HfNb5C4 (space group C2/m), (100) surface, 6.6 Å film by mBEEF (remark: doubtful: it includes the strain energy of another functional's geometry) -> surface formation energy 2.1 J m-2